## MoGaSb (I4mm)
PBEsol results
elastic Debye temperature θ_D: 451.7 K

## Ti2MoSn (No. 63)
PBEsol results
elastic Debye temperature θ_D: 399.0 K

## TiRhAl2 (P4/mmm)
r2SCAN results
elastic Debye temperature θ_D: 516.3 K

## Pt2AuIn (No. 123)
HISS results
elastic Debye temperature θ_D: 265.9 K